Simulation summary

Within r²SCAN, a configurationally random alloy of NiₓFe₁₋ₓAl (x = 0.233) [Pm3̄m] (remark: The cell didn't keep the structure that is given, since it was strained by 5%, so its values are those of a distorted form) is found to have an average sphere-integrated spin moment magnitude per Fe atom of 2.09 Bohr magnetons. A random alloy of W0.75Cr0.25 [Im-3m] was studied in r²SCAN, where its average sphere-integrated spin moment magnitude per Cr atom equals 1.46 Bohr magnetons and its average sphere-integrated spin moment magnitude per W atom equals 0.24 Bohr magnetons. A configurationally random alloy of VₓIr₁₋ₓO₂ (x = 0.75) [Pmma] was studied in r2SCAN+U (remark: The cell didn't keep the structure that is given, since the atoms of one kind of site moved 0.10 Å together, so its values are those of a distorted form), where its average sphere-integrated spin moment magnitude per Ir atom equals 0.14 Bohr magnetons, its average sphere-integrated spin moment magnitude per V atom equals 0.87 Bohr magnetons and its average sphere-integrated spin moment magnitude per O atom equals 0.05 Bohr magnetons. Within r2SCAN+U, a configurationally random alloy of NiₓMg₁₋ₓTa₂O₆ (x = 0.5) [P4₂/mnm] is found to have an average sphere-integrated spin moment magnitude per Ni atom of 1.71 Bohr magnetons. Within r²SCAN, a configurationally random alloy of SrₓAg₁₋ₓO (x = 0.967) [Fm3̄m] is found to have an average sphere-integrated spin moment magnitude per Ag atom of 0.30 Bohr magnetons. Within r2SCAN+U, a configurationally random alloy of Mg(VₓCr₁₋ₓ)₂O₄ (x = 0.75) [I4₁/a] is found to have an average sphere-integrated spin moment magnitude per Cr atom of 2.42 Bohr magnetons and an average sphere-integrated spin moment magnitude per V atom of 1.51 Bohr magnetons. A configurationally random alloy of YGe₁₋ₓCoₓ (x = 0.25) [Cmcm] was studied in r²SCAN, where its average sphere-integrated spin moment magnitude per Y atom equals 0.06 Bohr magnetons and its average sphere-integrated spin moment magnitude per Co atom equals 1.53 Bohr magnetons. Within r²SCAN, a configurationally random alloy of Ni₁₋ₓAlₓ (x = 0.254) [Fm3̄m] is found to have an average sphere-integrated spin moment magnitude per Ni atom of 0.36 Bohr magnetons.